First-principles data

freestanding AlN thin film with (0001) orientation and 2 cation layers derived from the wurtzite structure (P63mc), (2×2) cell, F⁻(ads) on the + face, H⁺(ads) on the − face, 3 of each per 33 Å²
functional: HSE06 on r2SCAN+rVV10 geometries
remark: not checked against measurements; sensitive to the arrangement of H
vacuum level at the polarization's positive face minus that at its negative face: 4.57 eV

gaseous GaCl3(NCMe), name: (acetonitrile)trichlorogallium
functional: ωB97M-V//ωB97X-D3(BJ)
change in the cation's energy on relaxing from the neutral's geometry: -0.84 eV

zircon-type HfSiO₄, silicon on the hafnium site (SiHf), charge 0, Cs symmetry, local vibrational mode: the 2nd highest of 4, mostly of atoms other than the defect's Si, in a phonon gap
functional: DFT-r2SCAN
remark: the structure may be metastable in r2SCAN
share of the mode's kinetic energy (on an O 1.79 Å from the defect's Si, the higher in share of 2 such): 0.34
share of the mode's kinetic energy (on an O 1.79 Å from the defect's Si, the lower in share of 2 such): 0.32
share of the mode's kinetic energy (on a nearby Si): 0.14

a-GaZnO (Ga:Zn = 1:1), O atom (bonded to 1 Ga and 2 Zn at 1.86 to 1.98 Å), pristine structure from quench run 2
functional: r2SCAN with semicore states
remark: such values missed their lab check; a learned potential made the glass
quadrupole coupling C_Q of ¹⁷O: 5.32 MHz

a-InGaO (In:Ga = 1:1), O atom (bonded to 3 Ga; 2.81 Å from the defect) at interstitial H (charge -1; as H on metal; nearest metals Ga at 1.6 Å, Ga at 2.0 Å, Ga at 2.8 Å, In at 3.2 Å and In at 3.2 Å)
functional: HSE06 on r2SCAN geometries
remark: such values missed their lab check; a learned potential made the glass; usually not the lowest form at this charge
quadrupole coupling C_Q of ¹⁷O: 5.81 MHz

CO₂/Si(100)-(2×1) with OH and H on opposite ends of each dimer and every OH on the same side of the row, 0.85 intact molecules per nm²
functional: r2SCAN+rVV10
remark: at best metastable, as a reacted form is lower in r2SCAN+rVV10
shortest hydrogen bond (O-H···O, from the surface's H to the acceptor): 1.98 Å
largest change in C-O bond length on adsorption: 0.005 Å

Ti_Rh in Rh(110) (site depth 1.2 Å)
functional: rev-vdW-DF2
height of Ti above the clean surface's top atoms: -1.14 Å
displacement of Ti from the lattice site: 0.06 Å
distance from Ti to the nearest Rh: 2.58 Å
Bader charge of Ti: 1.38 e
largest displacement of a host atom: 0.05 Å

WSSe/MoSe₂ van der Waals bilayer (AbA CbC, upper layer ordered Se-W-S from the interface), stacking written from the bottom layer up, anion sites capitalized, lattice mismatch fully accommodated by strain
functional: rev-vdW-DF2
remark: not checked against measurements; sensitive to the choice of valence shells
energy relative to AbA BaB stacking: 27.53 meV per unit cell
interlayer spacing between the facing atomic planes: 3.313 Å

substitutional Co on the W site next to S vacancy in freestanding 2H-WS₂ monolayer
functional: DFT-HSE06
remark: may be a broken-symmetry spin state; such sites, shapes and spins missed their lab check
net spin moment (charge +1): 0.0 μB

amorphous indium gallium zinc oxide with an atomic ratio of In:Ga:Zn = 1:1:4, O atom (bonded to 1 In and 3 Zn; 3.36 Å from the defect) at an O vacancy (charge 0; the missing O was bonded to 1 In and 3 Zn; nearest metals Zn at 1.5 Å, Zn at 1.7 Å, Zn at 1.8 Å, In at 2.3 Å and Zn at 3.3 Å)
functional: LAK on r2SCAN geometries
remark: such values missed their lab check; a learned potential made the glass
quadrupole coupling C_Q of ¹⁷O: 1.80 MHz

an O vacancy near the interface of amorphous HfO2 on amorphous InGaZn4O7, 0.1 Å into the amorphous InGaZn4O7 from interface 2, total charge +2, reaction: H in the O vacancy + H on a nearby anion → the vacancy + H2
functional: r2SCAN + transition-state theory with a kT/h prefactor
remark: one path at one site in one model; not checked against measurements
log10 of the zero-point-corrected forward rate per second (at 125 °C): 2.4
log10 of the zero-point-corrected forward rate per second (at 400 °C): 6.9

O-covered Al(100) at a coverage of 3.1 O atoms/nm², starting from the clean surface, removal of one surface atom as AlO(g), cell area 1.27 nm²
functional: r2SCAN+rVV10
remark: not checked against measurements; a rebuilt layer, which a real surface needn't reach; an upper bound
removal energy (at the easiest site found, with any ligands taken from the surface): 6.42 eV

diffusion of the Al vacancy along the metastable form of the coincidence interface of Al-terminated θ-CuAl2(001) with N-terminated WC-type TaN(0001), matched at 3:15 surface cells, rotated by 15°, TaN strained by 0.1% and -3.7%
functional: DFT-PBEsol
remark: the same calculation in r2SCAN missed its lab check; an idealized interface; the clean interface may be only metastable; a lower structure may exist
migration barrier (along [010]): 1.62 eV
migration barrier (along [-100]): 1.62 eV
migration barrier in the easiest direction minus the bulk's: 1.10 eV
migration barrier in the easiest direction minus the bulk's, plus the segregation energy: -0.19 eV

bare TiN(100), benzoic acid adsorbed, 1.16 nm² cell
functional: transition-state theory on optB88-vdW//r2SCAN+rVV10
remark: not checked against measurements
Arrhenius activation energy of molecular desorption (250 °C): 1.61 eV
log10 of the rate constant of molecular desorption in s⁻¹ (150 °C): -0.6
log10 of the rate constant of molecular desorption in s⁻¹ (250 °C): 3.1
log10 of the rate constant of molecular desorption in s⁻¹ (350 °C): 5.5
log10 of the rate constant of molecular desorption in s⁻¹ (450 °C): 7.3

gas-phase reaction [AlH2Me]2 → 2 AlH2Me
functional: a collision-limit estimate on ωB97M(2)//PBE0-D3(BJ)
remark: not checked against measurements
log10 of an upper bound on the high-pressure rate constant in s⁻¹ (200 °C): 2.3
log10 of an upper bound on the high-pressure rate constant in s⁻¹ (300 °C): 5.0
log10 of an upper bound on the high-pressure rate constant in s⁻¹ (400 °C): 6.8

SiI₃OCH₃(ads) → CH₃O(ads) + SiI₃(ads) on NbSi₂(101̄2) with Si termination
functional: harmonic transition-state theory on RPBE//rev-vdW-DF2
remark: the path may rise further; a lower path, on which other bonds change too, may exist; only an estimate, as no saddle converged; further bonds break past the saddle; the reactant is unbound in this method, so this means little
log10 of the forward rate constant in s⁻¹ (200 °C): 6.9
log10 of the forward rate constant in s⁻¹ (300 °C): 8.0
log10 of the forward rate constant in s⁻¹ (400 °C): 8.8

Σ5 (110)/(7-10)[001] asymmetric tilt grain boundary in bcc Mo
functional: DFT-PBEsol
remark: not checked against measurements
work of separation: 4.52 J/m²

short-circuited NiSi₂/o-HfO₂/NiSi₂ heterostructure (polar Pca2_1 phase, Si-terminated electrodes, all layers (001)-oriented), 8 cation planes thick, fluorite-type NiSi2 strained to fit the film, abrupt single-domain model, polarization counted from cubic fluorite, at the interface that the polarization points away from
functional: r2SCAN+rVV10
remark: not checked against measurements; the electrode is strained by up to 6.7%; an electrode reconstructed
distance from the film's outermost cations to the electrode's first plane: 2.83 Å
buckling of the electrode's first plane: 0.11 Å
Bader charge of the nearer half of the electrode: 4.00 e/nm²
mean Bader charge of the film's outermost O: -1.48 e
greatest height of the film's O beyond its outermost cations: 1.23 Å

α-Al2O3 [R-3c], Ge on Al's site, charge -1
functional: DFT-r2SCAN
on-site force constant of Ge (softest direction): 10.0 eV/Å²
on-site force constant of Ge (intermediate direction): 14.8 eV/Å²
on-site force constant of Ge (stiffest direction): 14.8 eV/Å²

methylated amorphous SiO2 (a model of SiOCH), with 2.8 Si-CH3 and 1.4 OH per nm², reaction O-H* + Ru(acac)2(CO)2 → O-Ru(acac)(CO)2* + Hacac (Ru(acac)2(CO)2 = bis(acetylacetonato)dicarbonylruthenium) at a full inhibitor layer of (dimethylamino)trimethylsilane (bound by SiMe3(NMe2) + H* → SiC3H9* + C2H7N; 0.7 per nm²), 1.45 nm² cell, gas at 10 Pa
functional: transition-state theory on optB88-vdW//r2SCAN+rVV10
remark: not checked against measurements; from a constrained structure, not a true saddle; one patch of a glass that a learned potential made; the slab may have a lower form; the top may be a constrained point on the way into the layer; with estimated vibrations
Arrhenius activation energy of the reaction from the adsorbed state (250 °C): 2.22 eV
log10 of the rate constant of the reaction from the adsorbed state in s⁻¹ (250 °C): -9.7
log10 of the reverse rate constant in s⁻¹ (250 °C): 3.8
log10 of the reaction probability per collision (250 °C): -16.9

gas-phase dissociation SnMe(OMe)⁻ → SnMe + OCH3⁻
functional: ωB97M-V//ωB97X-D3(BJ)
remark: not checked against measurements
dissociation energy at 0 K: 2.51 eV

hydroxylated m-ZrO₂(1̄11) with 4.5 × 10¹⁴ bridging OH/cm², tricarbonyl(trimethylenemethane)ruthenium adsorbed on a full inhibitor layer of butanethiol (bound by BuSH + OH* → C4H9S* + H2O; 3.0 per nm²), at a gas pressure of 10 Pa, in a 1.33 nm² simulation cell
functional: transition-state theory on r2SCAN+rVV10
remark: not checked against measurements; with estimated vibrations
log10 of the equilibrium fractional coverage by the intact molecule, ignoring reactions (250 °C): -6.5

amorphous InGaZnO₄ with a low mass density of 5.53 g cm⁻³, H atom (of a hydroxyl; nearest O at 0.964 and 2.44 Å; its O has Ga at 2.12 Å (which has 5 O), In at 2.23 Å (6 O), In at 2.27 Å (5 O)) at interstitial H (charge +1; as a hydroxyl; nearest metals In at 2.6 Å, Ga at 2.6 Å, In at 3.0 Å, Ga at 3.0 Å and Zn at 3.5 Å)
functional: LAK on r2SCAN geometries
remark: such values missed their lab check, which had only other elements; a learned potential made the glass; includes a lasting rearrangement of the glass
quadrupole coupling C_Q of ²H: 0.309 MHz
field-gradient asymmetry η: 0.03

cubic BAs [F4̄3m], tantalum at an interstitial site (Taᵢ)
functional: r2SCAN with HSE06 band edges
remark: a lower state may be missing
zero phonon line (hole capture at charge 0): 1.01 eV
relaxation energy (hole capture at charge 0): 0.08 eV
emission width at 300 K (hole capture at charge 0): 0.15 eV

monoclinic HfO₂ (P21/c), on a (101) polar-phase template at -3% epitaxial strain, each phase in its own minimum-energy orientation
functional: r2SCAN+rVV10
remark: not checked against measurements; the monoclinic phase is strongly distorted
energy relative to the polar Pca21 film: -6.7 meV per formula unit

3C-SiC, substitutional Mn impurity at the C site, charge +2, 3 unpaired electrons, Mn relaxed off the site, like an interstitial beside a vacancy, no free-carrier scattering, 1e20 defects/cm³
functional: HSE06 (partly with r2SCAN force constants) + T-matrix and Boltzmann transport
remark: the same calculation in r2SCAN missed its lab check on dopants that give free carriers; the defect's scattering is probably a little low; leaves out scattering by the defect's spin or reorientation; may not be converged in the phonon mesh; from a small supercell, whose images affect the defect strongly
reduction of the lattice thermal conductivity at 300 K: 67 %
added thermal resistivity at 300 K: 3.7 m K/kW

gaseous WI6, name: tungsten hexaiodide
functional: PBE0-D3(BJ)//ωB97X-D3(BJ)
remark: not checked against measurements; the neutral has a lower form; probably a little low, as the bonds to iodine come out too short
vertical electron affinity: 3.94 eV

cleavage of the CF₃–Cl bond in gas-phase CF₃Cl
functional: ωB97M-V//ωB97X-D3(BJ)
remark: not checked against measurements
bond dissociation energy at 0 K: 3.77 eV

HfZrO4 [P-1], Br on O's site, an ordered alloy, on the 2i site with 1 Hf + 2 Zr + 1 O neighbours at a mean 2.20 Å
functional: DFT-r2SCAN
unpaired electrons (charge +1): 0.0
unpaired electrons (charge 0): 1

polar orthorhombic (Pca21) Hf0.5Zr0.5O2 with Gd on 6.25% of the cation sites and Ta on 6.25% of the cation sites, stress-free, one quasi-random Hf14Zr14Gd2Ta2O64 cell
functional: r2SCAN+rVV10
effective coordination number of Gd: 6.8
mean bond length of Gd: 2.288 Å
effective coordination number of Hf: 6.7
mean bond length of Hf: 2.133 Å
effective coordination number of Zr: 6.7
mean bond length of Zr: 2.146 Å

amorphous indium gallium zinc oxide with an atomic ratio of In:Ga:Zn = 1:4:1, O atom (bonded to 1 In, 1 Ga and 1 Zn; 3.20 Å from the defect) at an O vacancy (charge +2; the missing O was bonded to 2 In and 1 Ga; nearest metals Ga at 2.2 Å, In at 2.5 Å, In at 2.6 Å, Ga at 3.1 Å and In at 3.4 Å)
functional: LAK on r2SCAN geometries
remark: such values missed their lab check; a learned potential made the glass
quadrupole coupling C_Q of ¹⁷O: 5.20 MHz

reaction Ru(tmm)(CO)* → Ru(tmm)* + CO* on Ru(0001), tmm: trimethylenemethane
functional: harmonic transition-state theory on r2SCAN+rVV10//rev-vdW-DF2
remark: the same calculation in rev-vdW-DF2 missed its lab check on barriers
log10 of the forward rate constant in s⁻¹ (200 °C): 6.9
log10 of the forward rate constant in s⁻¹ (300 °C): 8.0
log10 of the forward rate constant in s⁻¹ (400 °C): 8.7
log10 of the backward rate constant in s⁻¹ (300 °C, per site at unit coverages): 9.3